La,Sc-codoped t-ZrO2 (P42/nmc) with 3.12% La and 3.12% Sc on the cation sublattice and 1.56% of O sites vacant for charge compensation, zero external stress, random alloy modelled by one Zr30LaScO63 SQS by HSE (remark: the same calculation in r2SCAN+rVV10 missed its lab check; the tetragonal cell is distorted, and is tetragonal only on average) → mean static permittivity (at fixed strain) 36.7, lowest principal static permittivity (at fixed strain) 20.2, middle principal static permittivity (at fixed strain) 41.8, highest principal static permittivity (at fixed strain) 47.9
(001)-oriented BaTiO3/BaZrO3 perovskite superlattice, 3 and 1 cation planes in turn, stress-free, space group Pmc21, pseudocubic axes a ≤ b, single domain at 0 K and fixed strain by GGA-PBEsol (remark: the same calculation in r2SCAN+rVV10 missed its lab check; the cell is polar, so this may be a frozen ferroelectric's response) → mean static permittivity 55.0, static permittivity normal to the layers 103, static permittivity along a 31.2, static permittivity along b 31.2, static permittivity along c 103
perovskite cell of 8 BaTiO3 units with co-substitution of 4 Ba by Nd and 4 Ti by Al, one quasirandom cell, stress-free, Cc space group, pseudocubic axes ordered a ≤ b ≤ c, monodomain, 0 K, strain fixed by r2SCAN+rVV10 with PBEsol's Born charges and ε∞ (remark: this method missed its lab check) → mean static permittivity 61.5, static permittivity along a 54.4, static permittivity along b 54.4, static permittivity along c 75.8
Y,Cl-codoped t-Hf0.5Zr0.5O2 (P42/nmc) with 6.25% Y on the cation sublattice and 3.12% Cl on the anion sublattice, zero external stress, random alloy modelled by one Hf15Zr15Y2O62Cl2 SQS by r²SCAN (remark: the same calculation in r2SCAN+rVV10 missed its lab check; the tetragonal cell is distorted, and is tetragonal only on average) → mean static permittivity (at fixed strain) 47.6, lowest principal static permittivity (at fixed strain) 19.8, middle principal static permittivity (at fixed strain) 55.0, highest principal static permittivity (at fixed strain) 68.1
polar o-HfO2 co-doped on the cation sublattice with Ba (6.25%) and W (6.25%), zero external stress, random alloy modelled by one Hf28Ba2W2O64 SQS by HSE → mean static permittivity (at fixed strain) 28.2, static permittivity along the long axis a (at fixed strain) 21.3, static permittivity along b (at fixed strain) 31.8, static permittivity along the polar axis c (at fixed strain) 31.4
polar orthorhombic (Pca21) ZrO2 with Sc on 12.5% of the cation sites and compensating vacancies on 3.12% of the O sites, (001) film at 0% biaxial strain, one quasi-random Zr28Sc4O62 cell by GGA-PBEsol (remark: not checked against measurements) → mean static permittivity (at fixed strain) 31.9, static permittivity normal to the film (at fixed strain) 44.4, mean optical permittivity 5.39, static permittivity along the long axis a (at fixed strain) 22.6, static permittivity along b (at fixed strain) 28.7, static permittivity along the polar axis c (at fixed strain) 44.4
tetragonal (P42/nmc) Hf0.5Zr0.5O2 with Li on 6.25% of the cation sites and compensating vacancies on 4.69% of the O sites, stress-free, one quasi-random Hf15Zr15Li2O61 cell by GGA-PBEsol (remark: the same calculation in r2SCAN+rVV10 missed its lab check; the tetragonal cell is distorted, and is tetragonal only on average; the cell is held, and may deform if free; nearer to cubic than to tetragonal) → mean static permittivity (at fixed strain) 28.7, lowest principal static permittivity (at fixed strain) 25.3, middle principal static permittivity (at fixed strain) 29.5, highest principal static permittivity (at fixed strain) 31.2